DFT results

Formula	Symmetry	Case	Method	Remark	Result
monoclinic Ga₇As₃Sb₄	Cm, #8	neutral As-site vacancy (VAs) (site 2 of 3), 42-atom simulation cell	r²SCAN	-	computed ε(lowest unoccupied) − ε(highest occupied) 0.000 eV
rhombohedral Nb₃Ru₄Ga	R-3m, #166	-	r²SCAN	-	electronic density of states near the Fermi level (within about 0.4 eV) 0.858 states/eV per atom
tetragonal ordered Sr₁.₅Ca₀.₅Zn	P4/mmm, #123	neutral interstitial N (Nᵢ), 24-atom simulation cell	r²SCAN	-	electronic density of states near the Fermi level (within about 0.4 eV) 0.721 states/eV per atom
tetragonal Ba₂Pt₃CuGe₄	P-4m2, #115	neutral Cu-on-Pt antisite defect (CuPt) (4-fold site), 30-atom supercell, elemental reference states	LDA	doubtful: it includes the strain energy of another functional's geometry	energy of formation 1.15 eV